Computed values

- WTi4(010) surface (P21/m), 9.1 Å film: PBEsol WF 4.46 eV
- HfTe2 (P63mc), neutral O in an interstitial position, 24-atom cell: mBEEF density of states within about 0.4 eV of the Fermi energy 0.138 states/eV per atom
- Ba2RhPdGa (P4/nmm), (101) surface, 8.5 Å film: r2SCAN WF 2.68 eV
- Pd2SrBaP2(11-20) surface (P-3m1), 6.2 Å film: WC (remark: doubtful: it includes the strain energy of another functional's geometry) surface energy 1.09 J/m^2
- Os4YLa (F-43m): HSE06 density of states within about 0.4 eV of the Fermi energy 0.793 states/eV per atom
- SnAg2S2Te (Cmc21): HSE06 a-axis length 12.52 Å, b lattice parameter 7.431 Å, lattice parameter c 7.116 Å, mass per unit volume 5.279 g cm⁻³, mean NN distance 2.509 Å, closest atom–atom distance 2.380 Å
- TiSi2 (P3212): r2SCAN a-axis length 4.708 Å, lattice parameter c 6.556 Å
- Pb5STe4(010) surface (C2/m), 4.5 Å film: HSE06 electron affinity 3.28 eV
- RhIr4La2Ge3 (P-4m2), neutral antisite Ir on the Ge sublattice (4-fold site), 30-atom cell: SCAN+rVV10 density of states within about 0.4 eV of the Fermi energy 0.602 states/eV per atom
- AuLi5O4 (C2/m), P-for-O substitution, 1 in 16: HSE06 ΔE_sub 5.20 eV
- alpha-BiI, Sn-for-Bi substitution (site 2 of 4), 6.25% Sn: r²SCAN+D3(BJ) total spin moment per cell 1 μB, maximum site-projected spin moment 0.261 μB
- Ir4CaSi2 (P42/mnm), neutral antisite Ir on the Ca sublattice, 28-atom cell, from the pure elements: PBEsol formation energy 4.26 eV
- SnPb3S3Se(11-20) surface (R3m), 10.4 Å film: PBEsol (remark: doubtful: the cell's symmetry or starting geometry may have kept it from a lower structure) electron affinity 3.86 eV
- ThBaSb2 (R-3m): HISS calculated min. direct gap 0.873 eV
- BiAuCa (Cmc21), neutral missing Au atom, 24-atom cell: r2SCAN average outward relaxation of the first-neighbor shell around the defect -0.102 Å, maximum displacement of a host atom from its unrelaxed position 0.274 Å
- SnZnY2(010) surface (P21/m), 6.3 Å film: PBEsol WF 3.51 eV
- ZnCrZr2(110) surface (P4/mmm), 11.5 Å film: r²SCAN+rVV10 calculated band gap Eg 0.00 eV
- IrNaRb2Br6(10-10) surface (P-3m1), 6.4 Å film: r2SCAN surface energy 0.11 J/m^2
- Al3ZnTi2, (100)-oriented slab, about 8 Å thick (on the ordered crystal's own axes): vdW-DF-cx WF 4.26 eV
- TiGe2 (P6222): LDA formation enthalpy -0.47 eV atom⁻¹
- CuRb5Sb2 (R-3m), K-for-Rb substitution (next to 8 Rb and 6 Sb), 1 in 20: PBEsol calculated widest gap in the density of states around EF 0.660 eV, calculated energy gap between occupied and unoccupied states 0.660 eV
- V5Ru (Cmmm): LDA calculated band gap Eg 0.00 eV
- Cd2SSe (P-1), neutral missing Se atom (site 2 of 2), 36-atom cell, from the pure elements: HSE06 (remark: doubtful: it includes the strain energy of another functional's geometry) formation energy 2.29 eV
- TlBaAs(11-20) surface (P3m1), 4.6 Å film: HSE06 (remark: doubtful: it includes the strain energy of another functional's geometry) surface energy 0.44 J/m^2